{"compound": "lone W adatom on an Mo-doped W(110) surface (1/4 of top-layer sites substituted)", "method": "GGA-PBEsol", "remark": "the same calculation in r2SCAN+rVV10 missed its lab check on metal adatoms; the added element's arrangement is assumed", "adatom adsorption energy E_ads (gas-phase atom as zero, negative if bound) [eV]": -7.610}
{"compound": "single adsorbed Pt atom on Pt(111) with S coadsorbed at 0.25 ML", "method": "GGA-PBEsol", "remark": "the same calculation in r2SCAN+rVV10 missed its lab check on metal adatoms; the added element's arrangement is assumed", "adatom adsorption energy E_ads (gas-phase atom as zero, negative if bound) [eV]": -4.727}
{"compound": "a single Na adatom on Ru(0001)", "method": "r2SCAN+rVV10", "remark": "this method missed its lab check on metal adatoms; the program warned about an electronic state", "adatom adsorption energy E_ads (gas-phase atom as zero, negative if bound) [eV]": -2.574}
{"compound": "single Co adatom on the Mo(110) surface alloy with 25 at.% Ag in the outermost layer", "method": "RPBE", "remark": "the same calculation in r2SCAN+rVV10 missed its lab check on metal adatoms; functionals disagree on its spin; the added element's arrangement is assumed", "adatom adsorption energy E_ads (gas-phase atom as zero, negative if bound) [eV]": -3.949}
{"compound": "single Ir atom adsorbed on monolayer 1T-SnS2", "method": "r2SCAN+rVV10", "remark": "this method missed its lab check on metal adatoms", "adatom adsorption energy E_ads (gas-phase atom as zero, negative if bound) [eV]": -5.677}
{"compound": "isolated C adatom on single-layer MoTe2", "method": "HSE06+D3(BJ)//r2SCAN+rVV10", "remark": "not checked against measurements; the adatom is metastable, as it's lower once it enters or rearranges the surface", "adatom adsorption energy E_ads (gas-phase atom as zero, negative if bound) [eV]": -3.224}
{"compound": "a single Co adatom on Ta(110) with Sb in a quarter of its top layer", "method": "r2SCAN+rVV10", "remark": "this method missed its lab check on metal adatoms; the adatom is metastable, as it's lower once it enters or rearranges the surface; the adatom is partly embedded, or the surface buckles under it; functionals disagree on its spin; the added element's arrangement is assumed", "adatom adsorption energy E_ads (gas-phase atom as zero, negative if bound) [eV]": -4.156}
{"compound": "a single Mo adatom on Al(111) with Zn in a quarter of its top layer", "method": "RPBE", "remark": "the same calculation in r2SCAN+rVV10 missed its lab check on metal adatoms; the adatom is metastable, as it's lower once it enters or rearranges the surface; the adatom is partly embedded, or the surface buckles under it; functionals disagree on its spin; the added element's arrangement is assumed", "adatom adsorption energy E_ads (gas-phase atom as zero, negative if bound) [eV]": -2.907}
{"compound": "S monomer on bare TiC(100)", "method": "rev-vdW-DF2", "remark": "not checked against measurements", "adatom adsorption energy E_ads (gas-phase atom as zero, negative if bound) [eV]": -4.469}
{"compound": "single S adatom on monolayer h-BN", "method": "HSE06+D3(BJ)//r2SCAN+rVV10", "remark": "not checked against measurements", "adatom adsorption energy E_ads (gas-phase atom as zero, negative if bound) [eV]": -0.789}
{"compound": "isolated Cl adatom on single-layer MoSe2", "method": "HSE06+D3(BJ)//r2SCAN+rVV10", "remark": "not checked against measurements", "adatom adsorption energy E_ads (gas-phase atom as zero, negative if bound) [eV]": -0.988}
{"compound": "a single Co adatom on bare wurtzite ZnO(10-10)", "method": "HSE06+D3(BJ)//r2SCAN+rVV10", "remark": "the same calculation in r2SCAN+rVV10 missed its lab check on metal adatoms; functionals disagree on its spin", "adatom adsorption energy E_ads (gas-phase atom as zero, negative if bound) [eV]": -2.024}
{"compound": "lone Ag adatom on the H-terminated 4H-SiC(0001) surface, one H per top-layer Si", "method": "r2SCAN+rVV10", "remark": "this method missed its lab check on metal adatoms", "adatom adsorption energy E_ads (gas-phase atom as zero, negative if bound) [eV]": -0.379}
{"compound": "isolated W adatom on 2 ML of pseudomorphic Pt on Ir(111)", "method": "r2SCAN+rVV10", "remark": "this method missed its lab check on metal adatoms; the added element's arrangement is assumed", "adatom adsorption energy E_ads (gas-phase atom as zero, negative if bound) [eV]": -5.320}
{"compound": "one Y atom adsorbed on θ-TaN(0001) with NH occupying every site of the next N layer", "method": "r2SCAN+rVV10", "remark": "this method missed its lab check on metal adatoms; it has partly or wholly broken a bond of the surface; the program warned about an electronic state; the slab's magnetism may be an artefact; an idealized termination", "adatom adsorption energy E_ads (gas-phase atom as zero, negative if bound) [eV]": -5.841}
{"compound": "Co monomer on bare ZrN(100)", "method": "rev-vdW-DF2", "remark": "the same calculation in r2SCAN+rVV10 missed its lab check on metal adatoms; the program warned about an electronic state", "adatom adsorption energy E_ads (gas-phase atom as zero, negative if bound) [eV]": -3.252}
{"compound": "one Pt adatom on strained Au(111) (εxx = εyy = +1.5%)", "method": "RPBE", "remark": "the same calculation in r2SCAN+rVV10 missed its lab check on metal adatoms", "adatom adsorption energy E_ads (gas-phase atom as zero, negative if bound) [eV]": -3.439}
{"compound": "a single Ga adatom on bare β-Mo2N(001)", "method": "rev-vdW-DF2", "remark": "the same calculation in r2SCAN+rVV10 missed its lab check on metal adatoms", "adatom adsorption energy E_ads (gas-phase atom as zero, negative if bound) [eV]": -3.425}
{"compound": "Na adatom on Ni(100)", "method": "r2SCAN+rVV10", "remark": "this method missed its lab check on metal adatoms", "adatom adsorption energy E_ads (gas-phase atom as zero, negative if bound) [eV]": -2.480}
{"compound": "C adatom on Hf(0001)", "method": "GGA-PBEsol", "remark": "not checked against measurements; the adatom is metastable, as it's lower once it enters or rearranges the surface", "adatom adsorption energy E_ads (gas-phase atom as zero, negative if bound) [eV]": -8.744}
{"compound": "single platinum adatom on titanium (0001) subjected to 1.5% in-plane biaxial compression", "method": "r2SCAN+rVV10", "remark": "this method missed its lab check on metal adatoms", "adatom adsorption energy E_ads (gas-phase atom as zero, negative if bound) [eV]": -7.201}
{"compound": "V adatom on Pd(100)", "method": "RPBE", "remark": "the same calculation in r2SCAN+rVV10 missed its lab check on metal adatoms; the adatom is metastable, as it's lower once it enters or rearranges the surface; the program warned about an electronic state; the slab's magnetism may be an artefact", "adatom adsorption energy E_ads (gas-phase atom as zero, negative if bound) [eV]": -5.095}
{"compound": "Si adatom on V(110)", "method": "GGA-PBEsol", "remark": "not checked against measurements", "adatom adsorption energy E_ads (gas-phase atom as zero, negative if bound) [eV]": -5.439}
{"compound": "single W adatom on the Cu(111) surface alloy with 25 at.% Mg in the outermost layer", "method": "GGA-PBEsol", "remark": "the same calculation in r2SCAN+rVV10 missed its lab check on metal adatoms; functionals disagree on its spin; the added element's arrangement is assumed", "adatom adsorption energy E_ads (gas-phase atom as zero, negative if bound) [eV]": -4.175}
{"compound": "a single Fe adatom on bare AlN(10-10)", "method": "GGA-PBEsol", "remark": "the same calculation in r2SCAN+rVV10 missed its lab check on metal adatoms", "adatom adsorption energy E_ads (gas-phase atom as zero, negative if bound) [eV]": -2.959}
{"compound": "a single Rh adatom on TiN(111), with a full layer of O in the places of the next N, and H on one O in three", "method": "r2SCAN+rVV10", "remark": "this method missed its lab check on metal adatoms; a lower site may have been missed; the adatom is metastable, as it's lower once it enters or rearranges the surface; it has partly or wholly broken a bond of the surface; an idealized termination", "adatom adsorption energy E_ads (gas-phase atom as zero, negative if bound) [eV]": -2.589}